Computed values

r2SCAN meta-GGA run on B solute at the Σ9(221)[1-10] STGB in bcc W, one solute atom per 0.90 nm² (remark: only its sign was checked against measurements) finished: Rice-Wang strengthening energy per solute atom (positive = strengthening, negative = embrittling), solute left at its as-cleaved site = 2.03 eV, solute-induced change in work of separation, without solute migration to a more stable surface site = 0.36 J/m^2